compound, symmetry, system, method, remark, result
Au5Zn, P-62m, -, DFT-PBEsol, -, softest optical mode frequency at q = 0 (negative if unstable) 50.21 cm⁻¹
Sc4AgNi2Mg, R-3m, -, DFT-PBEsol, -, softest optical mode frequency at q = 0 (negative if unstable) 38.85 cm⁻¹
NiAg8, I4/mmm, -, EAM (force field), -, softest optical mode frequency at q = 0 (negative if unstable) 85.36 cm⁻¹
FeCo3Ni3, I4mm, -, DFT-r2SCAN, -, softest optical mode frequency at q = 0 (negative if unstable) 88.64 cm⁻¹
TiCr4Mo2, R-3m, -, MACE-MPA-0 (machine-learned potential), -, softest optical mode frequency at q = 0 (negative if unstable) 155.7 cm⁻¹
NpI3, P6_3/m, -, PET-OMat-S+D3(BJ) (machine-learned potential), not the ground state, softest optical mode frequency at q = 0 (negative if unstable) 53.01 cm⁻¹
NaMgSbCl6, P312, -, DFT-PBEsol, -, softest optical mode frequency at q = 0 (negative if unstable) 37.67 cm⁻¹; average high-frequency dielectric constant 3.496; static refractive index n(0) averaged over directions 1.870; Δn (ne − no) -0.141
MnFe5Al4, P4/mmm, -, DFT-PBEsol, doubtful, softest optical mode frequency at q = 0 (negative if unstable) 109.7 cm⁻¹
YTa7O19, P-6c2, "(0001) biaxial strain, ε∥ = +1.5%, ε⊥ = 0", DFT-PBEsol, -, softest optical mode frequency at q = 0 (negative if unstable) 40.47 cm⁻¹; average high-frequency dielectric constant 5.579; static refractive index n(0) averaged over directions 2.362; Δn (ne − no) 0.055
Au2CdGeS4, Pmn2_1, -, PET-MAD-S 1.6 (machine-learned potential), -, softest optical mode frequency at q = 0 (negative if unstable) 27.95 cm⁻¹
TiNi2Ga, P4/mmm, same cell size and shape as TiNi2Al, DFT-PBEsol, -, softest optical mode frequency at q = 0 (negative if unstable) 138.7 cm⁻¹
ludlockite PbFe4As10O22, -, -, rVV10, not the ground state, softest optical mode frequency at q = 0 (negative if unstable) 36.14 cm⁻¹
Mn2Al2Si, P-3m1, -, DFT-PBEsol, -, softest optical mode frequency at q = 0 (negative if unstable) -62.56 cm⁻¹
Be2STe, Pmc2_1, -, DFT-PBEsol, -, softest optical mode frequency at q = 0 (negative if unstable) 71.37 cm⁻¹
Ti5Nb4Ir, P4/mmm, -, DFT-HSE06, doubtful: it relaxed to a cell whose proportions differ from the given one's by over 8%, softest optical mode frequency at q = 0 (negative if unstable) 50.06 cm⁻¹
B3AlP3As, Pmm2, -, PET-MAD-S 1.6 (machine-learned potential), -, softest optical mode frequency at q = 0 (negative if unstable) 126.9 cm⁻¹
InAlAs2, P3m1, "(11-20) biaxial strain, ε∥ = -3%, ε⊥ = 0", DFT-PBEsol, -, softest optical mode frequency at q = 0 (negative if unstable) 40.24 cm⁻¹
W11Ru, Immm, -, PET-OMAD-S (machine-learned potential), -, softest optical mode frequency at q = 0 (negative if unstable) 104.8 cm⁻¹
YAuSi, P6_3/mmc, -, DFT-PBEsol, -, softest optical mode frequency at q = 0 (negative if unstable) -61.45 cm⁻¹
VRuCoIn, P4mm, -, DFT-PBEsol, -, softest optical mode frequency at q = 0 (negative if unstable) 120.8 cm⁻¹
Ta3Al4, I4/mmm, -, PET-OMAD-S (machine-learned potential), -, softest optical mode frequency at q = 0 (negative if unstable) 81.22 cm⁻¹
Ni3AgCuGa3, Pmm2, -, SevenNet-0 (machine-learned potential), -, softest optical mode frequency at q = 0 (negative if unstable) 41.62 cm⁻¹
MoRh3Al2, P4/mmm, -, DFT-PBEsol, -, softest optical mode frequency at q = 0 (negative if unstable) 116.5 cm⁻¹
V2PdAg, P4/mmm, -, DFT-HSE06, -, softest optical mode frequency at q = 0 (negative if unstable) 78.96 cm⁻¹
C4H6Cl10Si4, P-1, at 8 gigapascals, HSE06+D3(BJ), -, softest optical mode frequency at q = 0 (negative if unstable) 89.12 cm⁻¹
Ti2WAl3, Cmmm, -, PET-OMat-S (machine-learned potential), -, softest optical mode frequency at q = 0 (negative if unstable) 167.4 cm⁻¹
Mn2ReAl5, Amm2, -, SevenNet-l3i5 (machine-learned potential), -, softest optical mode frequency at q = 0 (negative if unstable) 58.83 cm⁻¹
Sc5Ag4Sn, P4/mmm, -, PET-OMat-S (machine-learned potential), -, softest optical mode frequency at q = 0 (negative if unstable) 45.91 cm⁻¹
Sc6UO12, R-3, -, PBEsol+U, -, softest optical mode frequency at q = 0 (negative if unstable) 136.2 cm⁻¹
TaCoGe2, P4/nmm, -, DFT-PBEsol, -, softest optical mode frequency at q = 0 (negative if unstable) 82.48 cm⁻¹
Co6Cu2FeNi, Amm2, -, PET-OMat-S (machine-learned potential), -, softest optical mode frequency at q = 0 (negative if unstable) 74.65 cm⁻¹
Pd3AuSn6, R-3m, -, DFT-PBEsol, -, softest optical mode frequency at q = 0 (negative if unstable) 39.00 cm⁻¹